r2SCAN+rVV10 predicts that the band of the antisymmetric C-H stretch of CH3 bonded to N (the lower in wavenumber of 2 such; 6 modes per cell) at the reacting site after the step Hf-O-H* + Hf(NMe2)4 → Hf-O-Hf(NMe2)3* + HNMe2 (earlier: HfCl4 binds at O-H and loses Cl as HCl, then H2O replaces the grafted group's Cl with OH, releasing HCl (three times)) on OH-terminated α-cristobalite SiO2(101) with 4.9 single Si-OH groups per nm² (1.6 nm² per periodic cell) (remark: such values missed their lab check in r2SCAN+rVV10; the product may have lower forms) has a minimum harmonic wavenumber among the band's modes of 2967 cm-1 and a harmonic wavenumber of the highest mode in the band of 3022 cm-1.